Computed values

compound, symmetry, system, theory, remark, result
ScInGaAlO₆, R3, -, SevenNet-0 (machine-learned potential), -, Voigt–Reuss–Hill shear modulus 72.87 GPa; Young's modulus E in the Hill approximation 187.3 GPa; maximum zone-centre phonon frequency ω_max of the modelled cell 643.0 cm⁻¹; ΔH_mix relative to In₂GaAlO₆ (R3̄) and Sc₂GaAlO₆ (R3̄) 7.206 meV/atom; isotropic Poisson ratio (VRH) 0.285; polycrystalline longitudinal sound velocity 6.667 km s⁻¹
CaAg₂S₂, P3̄m1, "Hg at the Ag position, sublattice concentration 1/18", r2SCAN meta-GGA, -, substitution energy E_sub 1.14 eV
FeIr₂Rh, I4/mmm, "(100) face, 7.6-Å-thick slab", r2SCAN meta-GGA, -, total magnetic moment per atom 0.98 μ_B/atom
Li2BaO2, P-3m1, -, rigid-ion Morse (force field), -, V/N 13.1 Å^3/atom
FeSc2SiGe, Imm2, -, r2SCAN meta-GGA, -, density 5.000 g cm⁻³; avg. NN distance rNN 2.506 Å; average distance from Si to its 10 nearest neighbors 2.662 Å; average distance from Ge to its 10 nearest neighbors 2.689 Å
Pt₂Ni₃Al₅, P4/mmm, "(110) face, 4.2-Å-thick slab", DFT (PBEsol), -, density of states within about 0.2 eV of the Fermi energy 0.621 states/eV per atom
Fr2AlSb2, C2/c, "Pb substituting for Al, 1 in 6", mBEEF, doubtful: it includes the strain energy of another functional's geometry, substitution energy E_sub 0.17 eV
CdZn₅S₄Se₂, Pm, "neutral Zn-site vacancy (site 3 of 5), pure-element reservoirs, 24-atom supercell", DFT-LDA, doubtful: it includes the strain energy of another functional's geometry, E_f 3.81 eV
L12 Pt₃Sn, Pm3̄m, "Cd at the Sn position, sublattice concentration 1/8", BLYP, -, density of states within about 0.4 eV of the Fermi energy 0.419 states/eV per atom
AuCd-type MoIr, -, -, DFT (PBEsol), -, density of states within about 0.4 eV of the Fermi energy 0.697 states/eV per atom
Ba8Au2P, C2/m, "(100) surface, 13.2 Å film", r2SCAN meta-GGA, -, workfunction 2.42 eV
ThPtAl, P31m, "neutral Pt-site vacancy (9-fold site), pure-element reservoirs, 54-atom supercell", r2SCAN meta-GGA, -, E_f 3.51 eV
YNbO₄, P2/c, -, MACE-MPA-0 (machine-learned potential), -, ΔHf -3.27 eV per atom
Sr₂NiH₅, I4mm, "(100) face, 7.8-Å-thick slab", DFT (PBEsol), -, workfunction 2.39 eV
Hf₂TiV₂N₅, R3m, "C at the N position (site 1 of 5), sublattice concentration 1/20", DFT (PBEsol), "doubtful: the cells may be in different spin or electronic states, so their differences needn't come from the stated change", net μ_spin per cell 0.185 μ_B
WMoS₂Se₂, C2/m, -, SevenNet-l3i5+D3(BJ) (machine-learned potential), -, Voigt–Reuss–Hill shear modulus 30.99 GPa; Young's modulus E in the Hill approximation 79.21 GPa; isotropic Poisson ratio (VRH) 0.278
TiMn2Ga5, I4/mmm, "(100) surface, 5.7 Å film", MACE-MPA-0 (machine-learned potential), -, E_surf 1.27 J/m^2
HfMoO₄, Cmmm, "(100) face, 6.7-Å-thick slab", HSE06 hybrid DFT, doubtful, EA 4.62 eV
NbRu₅Al₄, P4/mmm, -, r2SCAN meta-GGA, -, ΔHf -0.69 eV per atom
Hf₂AsP, R3m, "(112̄0) face, 7.3-Å-thick slab", HSE06 hybrid DFT, -, theoretical E_gap 0.00 eV
TiTaMoCo, F-43m, -, r2SCAN meta-GGA, -, lattice parameter a 6.191 Å; density 10.74 g cm⁻³; avg. NN distance rNN 2.681 Å; shortest nearest-neighbor distance 2.681 Å
MgMnAu2, -, "(110) film, about 9 Å thick, with Zn for the outermost Mg", HSE03, -, total magnetic moment per atom 1.18 μ_B/atom
Sc₂Te₃, C2/c, "(010) face, 6.1-Å-thick slab", HSE06 hybrid DFT, -, avg. NN distance rNN 2.777 Å; separation of the film's two opposite outermost atomic planes 4.198 Å; shortest nearest-neighbor distance 2.709 Å
MgAgAs-type TiPtGe, -, "Mo at the Pt position, sublattice concentration 1/8", BLYP, "doubtful: the moment doesn't fit the electron count, so bands are partly filled on this k-mesh", theoretical max. energy gap near EF 0.437 eV; theoretical electronic gap between occupied and empty levels 0.000 eV